crystal & case & method & remark & result \\
\hline
acetylacetone (enol) adsorbed on α-cristobalite SiO2(101) with 4.9 Si-CH3 per nm² & associative (non-dissociative) adsorption at 0.61 nm⁻² & r²SCAN+rVV10 & at best metastable, as a reacted form is lower in r2SCAN+rVV10 & minimum non-bonding separation of adsorbate C from surface H 2.58 Å; largest change in O-H bond length on adsorption -0.012 Å \\
SiH2(NEt2)2 adsorbed on hydroxylated α-Al2O3(0001), with 15.3 bridging OH per nm² & coverage 0.73 per nm², intact & r²SCAN+rVV10 & - & minimum non-bonding separation of adsorbate C from surface H 2.51 Å \\
Ta(NMe2)5 adsorbed on β-Si3N4(0001) with 6.0 NH2 and 6.0 NH per nm² & associative (non-dissociative) adsorption at 0.67 nm⁻² & r²SCAN+rVV10 & - & minimum non-bonding separation of adsorbate C from surface H 2.50 Å; largest change in Ta-N bond length on adsorption 0.013 Å \\
CHF3 adsorbed on Si(111), with one H on each top Si atom & coverage 0.87 per nm², intact & r²SCAN+rVV10 & - & minimum non-bonding separation of adsorbate C from surface H 2.90 Å; largest change in C-F bond length on adsorption 0.003 Å; largest change in C-H bond length on adsorption 0.001 Å \\
Mo(NMe2)4 adsorbed on diamond(100)-(2×1), with one H on each dimer atom & associative (non-dissociative) adsorption at 0.99 nm⁻² & r²SCAN+rVV10 & - & minimum non-bonding separation of adsorbate C from surface H 2.62 Å \\
benzene adsorbed on 4H-SiC(0001), with one OH on each top Si atom & associative (non-dissociative) adsorption at 1.02 nm⁻² & r²SCAN+rVV10 & an idealized termination & minimum non-bonding separation of adsorbate C from surface H 2.58 Å \\
Pt(MeCp)Me3 adsorbed on amorphous InGaZnO4 with 6.9 OH per nm² & associative (non-dissociative) adsorption at 0.86 nm⁻² & r²SCAN+rVV10 & one small patch, and a learned potential made the glass; the surface is metastable, as it has a lower form & minimum non-bonding separation of adsorbate C from surface H 2.22 Å; largest change in Pt-C bond length on adsorption -0.036 Å; largest change in C-C bond length on adsorption 0.013 Å \\
COS adsorbed on Si0.5Ge0.5(100)-(2×1), with one H on each dimer atom & coverage 0.82 per nm², intact & r²SCAN+rVV10 & one random arrangement of the alloy & minimum non-bonding separation of adsorbate C from surface H 2.75 Å; largest change in S-C bond length on adsorption 0.001 Å; largest change in C-O bond length on adsorption 0.000 Å \\
amorphous Si2N2O surface (NH2: 1.7 nm⁻², OH: 3.4 nm⁻², NH: 3.4 nm⁻²) with adsorbed CH4 & associative (non-dissociative) adsorption at 0.85 nm⁻² & r²SCAN+rVV10 & one small patch, and a learned potential made the glass; the surface is metastable, as it has a lower form & minimum non-bonding separation of adsorbate C from surface H 2.61 Å; largest change in C-H bond length on adsorption 0.003 Å \\